DFT results

Zn7CrHf8F48 (C2/m)
functional: PBE0
enthalpy of formation: -3.45 eV atom⁻¹

SrRhSb (Pnma)
functional: r2SCAN meta-GGA
enthalpy of formation: -0.82 eV atom⁻¹

MgIn2Se2S2 (R-3m)
functional: r2SCAN+rVV10
enthalpy of formation: -0.99 eV atom⁻¹

Bi2In2Te5 (P-3m1)
functional: rev-vdW-DF2
enthalpy of formation: -0.20 eV atom⁻¹

Sc2Zr3N4 (C2/m)
functional: r2SCAN+rVV10
enthalpy of formation: -1.90 eV atom⁻¹

Mg8V5O16 (C2/m)
functional: r2SCAN+U
enthalpy of formation: -2.72 eV atom⁻¹

LaZrRh (P4/nmm)
functional: r2SCAN+rVV10
enthalpy of formation: -0.61 eV atom⁻¹

half-Heusler HoPtSb
functional: r2SCAN meta-GGA
enthalpy of formation: -1.38 eV atom⁻¹

TaMo4Si3 (I4/mcm)
functional: r2SCAN meta-GGA
enthalpy of formation: -0.41 eV atom⁻¹

TiPtZn2 (Fm-3m)
functional: DFT-LDA
enthalpy of formation: -0.52 eV atom⁻¹

Li3Be2PbAs (P-4m2), no spin
functional: r2SCAN meta-GGA
enthalpy of formation: -0.21 eV atom⁻¹

MgZrO3 (P21/c)
functional: r2SCAN meta-GGA
enthalpy of formation: -3.36 eV atom⁻¹

CuHf6N4 (R-3m)
functional: r2SCAN meta-GGA
enthalpy of formation: -1.44 eV atom⁻¹

lead-tin yellow type I (Pb2SnO4) (P42/mbc)
functional: r2SCAN meta-GGA
enthalpy of formation: -1.54 eV atom⁻¹

CdGaSbTe (I212121)
functional: r2SCAN+rVV10
enthalpy of formation: -0.28 eV atom⁻¹

Hf2ZrNi4Si4 (Immm)
functional: r2SCAN meta-GGA
enthalpy of formation: -0.90 eV atom⁻¹

Ba2Sc2O5 (Pbam)
functional: r2SCAN+rVV10
enthalpy of formation: -3.49 eV atom⁻¹

Ba2ZnF6 (I4/mmm)
functional: r2SCAN meta-GGA
enthalpy of formation: -3.66 eV atom⁻¹

LuScRh8B8 (P-4m2)
functional: r2SCAN meta-GGA
enthalpy of formation: -0.60 eV atom⁻¹

BaGa3Sn (I4mm)
functional: r2SCAN meta-GGA
enthalpy of formation: -0.47 eV atom⁻¹

KCrV2O7 (P2/c)
functional: r2SCAN+U
enthalpy of formation: -2.39 eV atom⁻¹

ScRhO3 (Pnma)
functional: r2SCAN meta-GGA
enthalpy of formation: -2.35 eV atom⁻¹

LaAu2Zn4 (P42/mnm)
functional: r2SCAN meta-GGA
enthalpy of formation: -0.48 eV atom⁻¹

Ag2CrF8 (P-1)
functional: r2SCAN meta-GGA
enthalpy of formation: -1.92 eV atom⁻¹